When C13H10N4Te5 (space group C2, #5) is calculated with r²SCAN+D4+SOC (remark: doubtful), the electron effective mass is 2.72 m_0.

When InAlWO6 (space group P-31c) (+2.4% biaxial strain in the (11-20) plane, other dimensions held) is calculated with r2SCAN, the ⟨dNN⟩ is 1.952 Å, the distance from oxygen to the closest atom in its first coordination shell is 1.907 Å and the longest O–neighbour distance in the first coordination sphere is 1.941 Å.

When Pb4Na2Rb2SbAs3 (space group Cm, #8) (under biaxial strain of -1% in the (001) plane) is calculated with r2SCAN, the directionally averaged hole effective mass (harmonic mean) is 0.410 m_0, the total energy per atom referenced to zero strain is 0.988 meV atom⁻¹ and the avg. in-plane stress (+ = tension) is -0.483 GPa.

When C6H12N2O8 (space group P-1, #2) (at 2 gigapascals) is calculated with r²SCAN+D3(BJ)-ATM, the theoretical E_gap is 4.34 eV.

When MgSc2Fe (space group P4/mmm) is calculated with PBEsol (remark: without LO-TO splitting), the highest phonon wavenumber at q = 0 (without LO–TO splitting) is 284 1/cm.

We ran SCAN+rVV10 on Ir3La4Si (space group Pmm2, #25) (at 3 gigapascals) and found that its theoretical E_gap is 0.00 eV.

We ran rev-vdW-DF2 on Pt3Nb2S4Se6 (space group P3m1, #156) and found that its mean density of states in a window of roughly ±0.4 eV centred on EF is 0.388 states/eV per atom.

We ran PBEsol on TaSTe (space group F-43m, #216) (keeping the HfSTe lattice) and found that its mean density of states in a window of roughly ±0.4 eV centred on EF is 0.646 states/eV per atom, its elastic constant C11 is 11.72 GPa, its elastic constant C12 is 35.21 GPa and its elastic constant C44 is -8.88 GPa.